Calculated properties

We ran r²SCAN on the indium–sulfur complex (In_Hf–S_O) in m-hafnia (in its lowest form at each charge) (remark: not checked against measurements) and found that its minimum principal component of the elastic dipole tensor, charge state +1, Fermi level at the valence band maximum (positive for expansion) is 6.7 eV, its P2 (principal elastic dipole components ordered P1 ≤ P2 ≤ P3, positive = expansive), q = +1, EF = E_VBM is 16.2 eV and its maximum eigenvalue of the elastic dipole tensor Pij for q = +1 and EF = E_VBM (positive = expansive) is 20.1 eV.
When a random distribution of silicon vacancies in FeSi2 (iron disilicide) (P4/mmm, tetragonal) (6.2 per 100 lattice sites, or 9% of the Si sites, begun with parallel moments, atoms at rest, averaged over directions) is calculated with LDA + Kubo-Greenwood on PBEsol geometries (remark: may be somewhat high, as the method gives the perfect crystal a resistivity too; the host has few or slow carriers, so it may be off severalfold; not fully relaxed), the single-spin-channel residual resistivity ρ0 (spin parallel to the initial magnetisation) is 280 μΩ-cm and the residual resistivity ρ_↓ of the spin channel antiparallel to the initial magnetic moments is 310 μΩ-cm.
We ran ωB97M-V//r2SCAN+rVV10 on the reaction Cu(CO)* + CO(g) → Cu(CO)2* at a top Cu atom (originally bonded to 3 Cl) on CuCl(110) (1.60 nm² cell) (remark: not checked against measurements; a state may be metastable; the whole slab distorted, so it may not be the real surface) and found that its reaction energy of ligand uptake is 0.17 eV.
We ran DD-PBE0 on HSE06 geometries on a substitutional silver impurity at the titanium site in rutile titanium dioxide (P42/mnm, tetragonal) (charge -2, spin 1/2, about C2h symmetry, nucleus: Ti with 6 O at 1.81 to 2.03 Å, 2.95 Å from the atom with the most spin, mean of 2 alike) (remark: not checked against measurements) and found that its CQ(⁴⁷Ti) is 29.4 MHz.
When Pt2Si (diplatinum silicide) (I4/mmm, tetragonal) (in tension along [001], other stresses relaxed) is calculated with r²SCAN (remark: past the first instability in r2SCAN), the shortest interatomic distance d(Pt–Pt) at the highest stress for pairs that were neighbours before straining is 2.6 angstrom, the maximum Pt-Pt distance at maximum stress among pairs that are neighbors at zero strain is 4.17 angstrom, the min. Pt-Si distance at max. stress (neighbors defined at zero strain) is 2.78 angstrom and the longest Pt-Si distance at maximum stress among pairs that are neighbours in the undeformed lattice is 2.78 angstrom.
When a Ga atom (bonded to 4 O; 3.14 Å from the defect) at an O vacancy (charge +2; the missing O was bonded to 1 In, 1 Ga and 1 Zn; nearest metals Zn at 1.9 Å, In at 2.2 Å, Zn at 2.5 Å, Ga at 3.1 Å and Zn at 3.4 Å) in a-InGaZnO4 (cooling rate 270 K/ps) is calculated with HSE06 on r2SCAN geometries (remark: such values missed their lab check; a learned potential made the glass; includes a lasting rearrangement of the glass), the ⁷¹Ga quadrupole coupling C_Q (eQV_zz/h) is -21.9 MHz.
We ran r2SCAN + Kubo-Greenwood on PBEsol geometries on randomly distributed substitutional Ru on Cu sites in CuAl2 (copper dialuminide) (I4/mcm, tetragonal) (6.2 per 100 lattice sites, or 19% of the Cu sites, atoms at rest, averaged over directions) and found that its electrical resistivity in the T → 0 limit is 35.4 μΩ-cm and its specific residual resistivity of the defects ρ0/c is 5.7 μΩ cm per % of sites.
We ran r²SCAN on a Zn atom (bonded to 4 O; 3.21 Å from the defect) at an O vacancy (charge +2; the missing O was bonded to 1 Ga and 3 Zn; nearest metals Zn at 2.0 Å, Zn at 2.1 Å, Zn at 2.1 Å, Ga at 2.5 Å and Zn at 3.2 Å) in amorphous indium gallium zinc oxide with an atomic ratio of In:Ga:Zn = 1:3:6 (remark: such values missed their lab check; a learned potential made the glass) and found that its ⁶⁷Zn quadrupole coupling constant (C_Q) is 19.2 MHz and its EFG asymmetry parameter η is 0.55.
When an ordered monolayer of the phosphonic acid C8H19O3P (R-PO(OH)2 → RPO3H* + ½ H2, R = octyl) on pristine (110) facet of Cu (3.19 molecules per nm², 2 per cell) is calculated with BEEF-vdW on rev-vdW-DF2 geometries (remark: not checked against measurements), the work function Φ of the uncoated substrate is 4.65 eV.
When the aluminum–vacancy pair moving on the platinum sublattice in Pt (platinum) (path: the lowest for long-range travel) is calculated with PBEsol, the migration barrier Em is 1.26 eV.
We ran LC-ωPBE-D3(BJ)/SMD//B3LYP-D4 on aqueous-phase scission of the yttrium–oxygen bond in YF2(H2O)-OY(OH)2(H2O) (a molecular model for Y2O3) by the F⁻ ion (3 further explicit waters, etchant at 1 mol/L, a path on which the metal first binds the new group) (remark: this method missed its lab check; the change with temperature is unreliable; the metal has fewer neighbors than in many solids, so may react far more easily than its film; the metal may hold too few waters; ωB97M-V's barriers on metals are below measured ones; forms with a further bridge, which can be much lower, were left out) and found that its log10 of the Eyring rate constant per bond (s⁻¹) at 80 °C and 1 M etchant is 7.1.
When a C atom (in C14H17Ru; bonded to H, 2 C and Ru; one of 4 alike) of reacted Ru(EtCp)2 (split into C14H17Ru (on Ir) and H (on Ir)) on pristine iridium (111) substrate (coverage 0.98 per nm²) is calculated with r2SCAN ΔSCF on r2SCAN+rVV10 geometries (remark: not checked against measurements; other products may be lower), the initial-state part of the C 1s shift (relative to C bonded to H, 2 C and Ru in gaseous Ru(EtCp)2, a mean over 8 such atoms, after adding the adsorbate-free surface's work function) is 2.28 eV.
We ran DD-RSH-CAM on a substitutional lead impurity at the carbon site in Si2CN4 (silicon carbodiimide nitride) (Aea2, orthorhombic) and found that its nearest-neighbour Pb–N distance, charge state +1 is 2.14 angstrom, its Pb dopant offset from the lattice site at q = +1 is 1.79 angstrom, its nearest-neighbour Pb–N distance, charge state 0 is 2.11 angstrom, its Pb dopant offset from the lattice site at q = 0 is 1.56 angstrom, its nearest-neighbour Pb–N distance, charge state -1 is 2.07 angstrom and its Pb dopant offset from the lattice site at q = -1 is 0.89 angstrom.
We ran r2SCAN+rVV10 on tetragonal (P42/nmc) Hf0.75Zr0.25O2 with Sc on 12.5% of the cation sites and compensating vacancies on 3.12% of the O sites (stress-free, one quasi-random Hf21Zr7Sc4O62 cell) and found that its average Bader charge of Sc is 2.12 e, its average Bader charge of Hf is 2.73 e, its average Bader charge of Zr is 2.70 e and its average Bader charge of O is -1.37 e.
We ran HSE06 on the lithium–vacancy complex (Li_Mg–V_O) in MgO (magnesium oxide) (charge 0, spin 1/2, about C4v symmetry, nucleus: O with 5 Mg at 2.06 to 2.10 Å and 1 Li at 2.15 Å, 4.78 Å from the atom with the most spin, mean of 4 alike) and found that its p-orbital spin population in the atom's PAW sphere is 0.009 electrons.
We ran r2SCAN+rVV10 on a gain peak (mostly the symmetric N-H stretch of hydrogen-bonded NH2 bonded to Si) in the infrared difference spectrum (after less before, reacting groups only, field normal to the surface, 20 cm-1 line width) of the step Ru(dmbd)(CO)3 → Ru(dmbd)(CO)2* + CO (dmbd = 2,3-dimethylbutadiene) on β-Si3N4(0001) with 6.0 NH2 and 6.0 NH per nm² (1.5 nm² cell) (remark: not checked against measurements; the product may have lower forms) and found that its IR intensity gain per cell, expressed as a single line of equal peak height is 27 km/mol.
We ran harmonic transition-state theory on rev-vdW-DF2 on the dissociation of adsorbed RhCl(PF3)2 into adsorbed Rh(PF3)2 and Cl on Al-precovered Rh(111) (11.4 Al atoms per nm²) (1.57 nm² cell) (remark: this method missed its lab check on clean surfaces' barriers; the surface itself rearranges; counts from the reactant's rearranged layer; the top may be too high, as its layer is in a higher form than the reactant's; the search may have missed a lower arrangement of the layer; may be too fast, as any rise to the separated fragments isn't counted) and found that its log10 of the reaction probability per gas-surface collision at 300 °C is 0.0.
We ran LAK on r2SCAN geometries on an O atom (bonded to 3 Ga; 3.85 Å from the defect) at an O vacancy with one H 2.1 Å away (charge -1; as H on metal; the missing O was bonded to 3 Ga; the metals nearest to the vacant site are Ga at 1.7 Å, In at 1.7 Å, Ga at 2.7 Å, Ga at 3.3 Å and Ga at 3.4 Å) in amorphous oxide of In and Ga in the atomic ratio 1:1 (remark: such values missed their lab check; a learned potential made the glass; metals trap two of the electrons, and in HSE06 such forms are almost never as stable as charge +1; includes a lasting rearrangement of the glass) and found that its ¹⁷O quadrupole coupling constant (C_Q) is 5.02 MHz.
We ran DLPNO-CCSD(T)/CBS//B3LYP-D4 plus ωB97M-V/SMD solvation on the oxidative attack of H2O2 on the Al–N bond of the Al(OH)2(H2O)–NH2 cluster model of AlN in water (3 further explicit waters, etchant at 1 mol/L, multistep oxidation) (remark: this method missed its lab check; includes the metal's uptake of water; the metal may hold too few waters) and found that its Gibbs energy change ΔG for forming the prereaction complex from the separated reactants at 25 °C is 11.5 kJ mol⁻¹, its Gibbs activation energy ΔG‡ of TS1 measured from the separate reactants (2 H transfers with formation of the Al-O bond, 25 °C) is 59.5 kJ mol⁻¹, its Gibbs free energy of the intermediate (bond intact, new non-water ligand on the metal) relative to the separated reactants at 25 °C is 26.7 kJ mol⁻¹, its TS2 free energy at 25 °C referenced to infinitely separated reactants (N-O bond making, Al-N and O-O bond breaking, H transfer) is 152.7 kJ mol⁻¹ and its free energy of the product complex with respect to the isolated reactants at 25 °C is -84.1 kJ mol⁻¹.
We ran rev-vdW-DF2 on the band of the bend of OH bonded to Si (mixed with the Si-O stretch of OH bonded to Si; motion of the slab's own bonds; the highest in wavenumber of 3 such; one mode per cell) at the reacting site before the step O-H* + O-MoOCl3* → (O)2MoOCl2* + HCl (earlier: MoOCl4 binds at O-H and loses Cl as HCl) on amorphous SiO2 surface with 4.1 OH groups per nm² (1.5 nm² cell) (remark: not checked against measurements; one small patch, and a learned potential made the glass) and found that its surface-normal component of the infrared intensity per cell is 17 km/mol.
When the etch step *Ta + *OH + HCl(g) + H2O(g) → *Ta-Cl + H2O(g) + H2O(g) (HCl turning OH into H2O, with H2O as the proton's relay) on amorphous Ta2O5 with 4.7 OH per nm² (at a site with one Ta that starts bonded to O at 1.90, O at 1.90, O at 1.90, O at 2.04, O at 2.09 and O at 2.10 Å, 1.27 nm² cell) is calculated with HSE06-D3(BJ)//r2SCAN+rVV10 (remark: one patch of a glass that a learned potential made; the saddle covers only a later part of the step; the surface is metastable, as it has a lower form), the calculated band gap of the thin slab at the transition state, including surface states is 3.71 eV.
We ran DD-PBE0 on HSE06 geometries on the calcium–cadmium complex (Ca_Ga–Cd_Ga) in GaN (gallium nitride) (charge +1, spin 3/2, about C1 symmetry, nucleus: N with 3 Ga at 1.96 to 1.98 Å and 1 Ca at 2.26 Å, with the most spin) (remark: a state with opposed spins is lower; the ground state is unsure) and found that its a_iso(¹⁴N) is 8.16 MHz, its axial part b of the ¹⁴N hyperfine interaction (A∥ = a_iso + 2b) is 11.2 MHz, its ¹⁴N NQCC is 3.50 MHz and its spin-up minus spin-down electron count in the atom's Voronoi cell is 0.705 electrons.
When iridium in an interstitial position in Ta (tantalum) (P42/mnm, tetragonal) is calculated with PBEsol on r2SCAN geometries (remark: not checked against measurements), the dissolution energy of Ir, referenced to bulk Ir is 1.73 eV.
We ran TASK on Ga_As near the interface of pseudomorphic In0.5Ga0.5As on InP(001) (9.6 Å into the In0.5Ga0.5As from interface 2, at a site bonded to 2 Ga + 2 In) (remark: one site in one model; the same calculation in HSE06 missed its lab check) and found that its U_eff = E(q+1) + E(q−1) − 2E(q) at q = -1 is 0.40 eV.
We ran DD-PBE0 on HSE06 geometries on the germanium–vacancy complex (Ge_Zr–V_O) in baddeleyite (zirconium dioxide) (charge -1, spin 1/2, on the O site with 3 Zr at a mean 2.09 Å, about C1 symmetry, nucleus: Ge with 2 O at 1.88 to 1.93 Å, part of the defect and with the most spin) and found that its ⁷³Ge NQCC (eQV_zz/h) is -45.1 MHz and its spin-up minus spin-down electron count in the atom's Voronoi cell is 0.438 electrons.
We ran r²SCAN on a C dangling bond (backed by three C, a C on a Si site of the top layer) with added S near the interface of SiO2 on the polar faces of 4H-SiC (model 4) (1.1 Å into the 4H-SiC from interface 1, the Si face, (0001), of 4H-SiC against SiO2) (remark: one site in one model; a lower structure may be missing; its depth differs with its charge; the same calculation in HSE06 missed its lab check) and found that its (0/-1) charge transition level above the VBM of 4H-SiC is 1.73 eV.
We ran r2SCAN+rVV10//rev-vdW-DF2 on the elementary step Mo(NH3)(PF3)3* → Mo(PF3)3* + NH3* on the Mo/N termination of β-Mo2N(001) (remark: the same calculation in rev-vdW-DF2 missed its lab check; the top lies below the separated reactants or products) and found that its Ea from the adsorbed reactant is -0.02 eV.
When an O atom (bonded to C and Hf) of intact adsorbed Hf(OiPr)4 on bare Ru(0001) (coverage 0.63 per nm²) is calculated with r2SCAN on r2SCAN+rVV10 geometries, the net Bader charge of the oxygen atom in the ground state is -1.22 e, the atoms-in-molecules (AIM) charge on O with the core vacancy present and its charge counted is -0.72 e and the adsorbate Bader electron gain in the core-hole state (overstates charge transfer) is 0.60.
We ran rev-vdW-DF2 on parallel bilayer MgCl2/PtS2 with MgCl2 uppermost, stacking halfway between AbC AbC and AbC BcA (sites lettered from the bottom, anions in capitals) (sites lettered from the bottom, anions in capitals, strained to a common lattice) (remark: not checked against measurements) and found that its total energy relative to the AbC AbC-stacked bilayer is 13.22 meV per unit cell, its vertical separation between the closest atomic planes of neighboring layers is 3.179 angstrom and its potential step (top vacuum minus bottom vacuum) is 167.5 mV.
When Mo on In's site next to interstitial F in bixbyite In2O3 (Ia-3) (charge +1, spin 1/2, on the In site with 6 O at a mean 2.19 Å, about C1 symmetry, nucleus: In with 6 O at 2.13 to 2.22 Å, 3.42 Å from the atom with the most spin) is calculated with PBEsol on HSE06 geometries (remark: the isotropic part lacks core polarization), the A_iso(¹¹⁵In) is 278 MHz and the ¹¹⁵In dipolar hyperfine coupling T (A∥ = A_iso + 2T) is 1.97 MHz.
We ran r²SCAN on Al3Sc (scandium trialuminide) (Pm-3m, cubic) (L12 structure, under a constant hydrostatic tension of 2 GPa) and found that its lattice parameter a is 4.113 angstrom. Measurements on Al3Sc (Cu3Au type, Pm-3m) at ambient pressure find a = 4.1 Å.
We ran binary-encounter-Bethe (BEB) theory on G0W0 levels//ωB97X-D3(BJ) on gaseous dmae (name: 2-dimethylaminoethoxyl radical) (remark: not checked against measurements) and found that its electron-impact total ionization cross section (TICS) at 10 eV is 0.196 Å², its electron-impact total ionization cross section (TICS) at 12 eV is 0.661 Å², its electron-impact total ionization cross section (TICS) at 15 eV is 1.82 Å², its electron-impact total ionization cross section (TICS) at 20 eV is 5.05 Å², its electron-impact total ionization cross section (TICS) at 30 eV is 10.1 Å² and its electron-impact total ionization cross section (TICS) at 50 eV is 14.5 Å².